Q: What does DFT-PBEsol give for HfV3CN3 [Amm2]?
A: The heat of formation is -1.15 eV per atom.

Task: estimate the mBEEF result for tetragonal TiPtRhZn [I$\bar{4}$m2] (remark: doubtful: it includes the strain energy of another functional's geometry).
Answer: heat of formation -0.92 eV per atom

Q: What does DFT-PBEsol give for rhombohedral Sc$_2$In$_2$N [R$\bar{3}$m]?
A: The heat of formation is -1.01 eV per atom.

Q: What does DFT (LDA) give for Al5P3As2 [Imm2]?
A: The heat of formation is -0.58 eV per atom.

Q: What does SevenNet-0 (machine-learned potential) give for tetragonal InScTi$_2$Ag$_2$ [I4mm]?
A: The heat of formation is -0.10 eV per atom.

Task: estimate the DFT-PBEsol result for monoclinic K$_2$CdThTe$_2$S$_2$ [P2/m].
Answer: heat of formation -1.19 eV per atom

Experimentally, HfB2 (P6/mmm) has a formation enthalpy of -80 kcal/mol, or -1.16 eV/atom (298 K).
Q: What does rMS-RPBEl give for AlB2-type HfB$_2$ [P6/mmm]?
A: The heat of formation is -1.04 eV per atom.

Task: estimate the PET-OMat-S (machine-learned potential) result for ZrRuNiAl [F-43m].
Answer: heat of formation -0.60 eV per atom

Q: What does MACE-MPA-0 (machine-learned potential) give for NaLaScNbO6 [R3]?
A: The heat of formation is -3.12 eV per atom.

Task: estimate the DFT-PBEsol result for triclinic ordered CdS$_{0.2}$Te$_{0.6}$Se$_{0.2}$ [P1].
Answer: heat of formation -0.46 eV per atom

Q: What does DFT-PBEsol give for tetragonal SrCo$_2$Ga$_2$ [I4/mmm]?
A: The heat of formation is -0.22 eV per atom.

Q: What does MS-PBEl give for tetragonal Rb$_2$SeO$_2$F$_4$ [I4/mmm]?
A: The heat of formation is -1.78 eV per atom.

Q: What does DFT-PBEsol give for trigonal In$_5$AlN$_3$P$_3$ [P3m1]?
A: The heat of formation is -0.08 eV per atom.

Q: What does rVV10 give for tetragonal HgSnSe$_2$ [P4/mmm]?
A: The heat of formation is -0.27 eV per atom.

Task: estimate the TM result for GaPOTeSe2 [P1].
Answer: heat of formation -0.58 eV per atom

Task: estimate the DFT (LDA) result for I-Cu2WS4 [I-42m].
Answer: heat of formation -0.54 eV per atom

Task: estimate the DFT-PBEsol result for tetragonal Al$_3$PAs$_2$ [I$\bar{4}$m2].
Answer: heat of formation -0.48 eV per atom

Q: What does PET-MAD-S 1.6 (machine-learned potential) give for Cu2InBTe2Se2 [P1]?
A: The heat of formation is -0.22 eV per atom.

Task: estimate the r2SCAN+SOC result for monoclinic Ta$_2$Ru$_2$CN [Pm].
Answer: heat of formation -0.27 eV per atom

Task: estimate the SevenNet-l3i5 (machine-learned potential) result for orthorhombic ordered Mg$_{0.25}$Zn$_{0.75}$Te$_{0.25}$S$_{0.5}$Se$_{0.25}$ [Amm2].
Answer: heat of formation -0.77 eV per atom

Q: What does PET-OMat-S (machine-learned potential) give for tetragonal La$_2$ScAg$_3$ [P4/mmm]?
A: The heat of formation is -0.25 eV per atom.

Q: What does MS2 give for hexagonal Zr$_2$CdC [P6$_3$/mmc] (remark: doubtful: it includes the strain energy of another functional's geometry)?
A: The heat of formation is -0.60 eV per atom.

Q: What does DFT-PBEsol give for rhombohedral Ca$_2$AlTaO$_6$ [R$\bar{3}$]?
A: The heat of formation is -3.15 eV per atom.

Q: What does DFT-PBEsol give for tetragonal Ba$_2$Ca$_3$Bi$_2$O$_2$ [P$\bar{4}$m2]?
A: The heat of formation is -1.73 eV per atom.

Q: What does r2SCAN+D3(BJ) give for triclinic AlPOSe$_3$ [P1] (remark: doubtful: it includes the strain energy of another functional's geometry)?
A: The heat of formation is -0.96 eV per atom.

Q: What does mBEEF give for cubic TiMnRhSn [F$\bar{4}$3m]?
A: The heat of formation is -0.55 eV per atom.

Task: estimate the PET-OMat-S (machine-learned potential) result for rhombohedral ordered In$_{0.6}$Ga$_{0.4}$P [R3m].
Answer: heat of formation -0.28 eV per atom

Task: estimate the AM05 result for tetragonal CaLu$_2$AlO [P4/mmm].
Answer: heat of formation -1.30 eV per atom

Q: What does SevenNet-0 (machine-learned potential) give for Mg2CdZnO4 [P-4m2]?
A: The heat of formation is -1.94 eV per atom.

Task: estimate the DFT-PBEsol result for tetragonal CuHfN$_2$ [I4$_1$/amd].
Answer: heat of formation -0.75 eV per atom

Q: What does hybrid DFT (HSE06) give for hexagonal Ti$_2$MoC$_2$Si [P6$_3$mc] (remark: doubtful: it includes the strain energy of another functional's geometry)?
A: The heat of formation is -0.75 eV per atom.

Task: estimate the DFT (r2SCAN) result for orthorhombic La$_2$RuC [Immm].
Answer: heat of formation -0.27 eV per atom